PdSe2 (C2/c)
functional: r2SCAN
second-order elastic constant C$_{46}$: 3.1 GPa

orthorhombic Au$_{5}$Sr$_{6}$As (Immm, No. 71)
functional: r2SCAN
plasma frequency: 3.13 eV
√⟨v_F²⟩: 4.63 ×10⁵ m/s
ρ·λ: 25.1 ×10⁻¹⁶ Ω m²
min. plasma freq.: 2.48 eV
maximum Drude plasma frequency: 3.68 eV
figure of merit ρλ along the optimal transport axis: 19.5 ×10⁻¹⁶ Ω m²

rhombohedral Ca$_{2}$AsP (R3m, No. 160)
functional: HSE06
calculated smallest direct gap: 0.90 eV
calculated E$_{g}$ (with SOC): 0.49 eV

monoclinic NaFeSO$_{4}$F (C2/c, No. 15)
functional: r²SCAN+U
electron DOS effective mass: 22 mₑ
electron effective density of states (Nc) at 300 K: 2.6e+21 per cm³
energy difference from the first conduction band to the next with the same spin: 0.00 eV
hole DOS effective mass: 43 mₑ
valence-band effective DOS at 300 K: 7.1e+21 per cm³
E(VB) − E(VB−1) in the spin channel of the valence-band maximum: 0.00 eV

orthorhombic ZnAlF$_{5}$·2H$_{2}$O (Imma, No. 74)
functional: r²SCAN shifted to the HSE06 gap
direct-transition absorption onset at α = 1 × 10⁴ cm⁻¹: 7.89 eV
calculated onset–gap separation (E$_{onset}$ − E$_{gap}$): 0.31 eV
direct-transition absorption onset at α = 10 × 10⁴ cm⁻¹: 9.48 eV
absorption coefficient at 589 nm from direct transitions: 0.00 per μm
ideal solar cell efficiency for a 0.5 μm thick absorber with direct absorption only: 0.0 %

Sr2Pd6SnB (R-3m)
functional: r2SCAN
unscreened Drude ħω_p: 3.46 eV
lowest unscreened intraband plasma energy over electric-field directions: 3.21 eV
lowest plasmon frequency: 10.83 eV
plasmonic FOM (−Re ε/Im ε) at 633 nm: 0.00
percentage of solar radiation absorbed by an opaque slab: 43 %
daylight transmission at 10 nm thickness: 30 %

tetragonal LiCmF$_{4}$ (I4$_{1}$/a, No. 88)
functional: r²SCAN shifted to the HSE06 gap
n(0): 1.53
electronic dielectric constant: 2.34
RI at 589 nm: 1.54
Δn(λ → ∞): 0.016
refractive-index anisotropy at 589 nm: 0.017
constringence: 100

monoclinic IrNi$_{6}$Co$_{2}$ (C2/m, No. 12)
functional: r2SCAN
Co atomic magnetic moment μ(Co): 2.02 μB
Ir atomic magnetic moment μ(Ir): 0.83 μB

triclinic InHg$_{2}$KF$_{8}$ (P$\bar{1}$, No. 2)
functional: r²SCAN shifted to the HSE06 gap
direct-transition absorption onset at α = 1 × 10⁴ cm⁻¹: 4.43 eV
calculated onset–gap separation (E$_{onset}$ − E$_{gap}$): 0.54 eV
direct-transition absorption onset at α = 10 × 10⁴ cm⁻¹: 5.57 eV
absorption coefficient at 589 nm from direct transitions: 0.00 per μm
ideal solar cell efficiency for a 0.5 μm thick absorber with direct absorption only: 0.0 %

tetragonal NiCo$_{4}$Cr (P4/mmm, No. 123)
functional: r2SCAN
plasma frequency: 5.40 eV
√⟨v_F²⟩: 3.67 ×10⁵ m/s
ρ·λ: 6.97 ×10⁻¹⁶ Ω m²
min. plasma freq.: 4.66 eV
maximum Drude plasma frequency: 5.74 eV
figure of merit ρλ along the optimal transport axis: 6.09 ×10⁻¹⁶ Ω m²

La2PdSi (P21/m)
functional: r2SCAN
unscreened Drude ħω_p: 2.07 eV
lowest unscreened intraband plasma energy over electric-field directions: 1.89 eV
lowest plasmon frequency: 12.47 eV
percentage of solar radiation absorbed by an opaque slab: 49 %
daylight transmission at 10 nm thickness: 29 %
hyperbolic bandwidth: 0.00 eV

tetragonal Pt$_{4}$Sr$_{2}$Si$_{2}$As (I$\bar{4}$m2, No. 119)
functional: r2SCAN
interband part of Im ε(ω) at a photon energy of 0.5 eV: 42
interband part of Im ε(ω) at a photon energy of 0.75 eV: 41
interband part of Im ε(ω) at a photon energy of 1 eV: 34
interband part of Im ε(ω) at a photon energy of 1.25 eV: 27
interband part of Im ε(ω) at a photon energy of 1.5 eV: 20
interband part of Im ε(ω) at a photon energy of 2 eV: 15